formula & system & method & remark & log10 k$_{f}$ (k$_{f}$ in s⁻¹, ZPE-corrected) at 125 °C & log10 k$_{f}$ (k$_{f}$ in s⁻¹, ZPE-corrected) at 400 °C & log10 of the backward rate constant in s⁻¹, including ZPE correction, at 125 °C & log10 of the backward rate constant in s⁻¹, including ZPE correction, at 400 °C \\
\hline
vacant O site near the boundary between non-crystalline HfO$_{2}$ and non-crystalline InGaZn$_{4}$O$_{7}$ & 6.6 Å into the amorphous InGaZn4O7 from interface 2, total charge 0, reaction: the O vacancy + H2 → 2 H on its cations & r²SCAN + transition-state theory with a kT/h prefactor & one path at one site in one model; not checked against measurements & 4.5 & 8.1 & -2.1 & 4.3 \\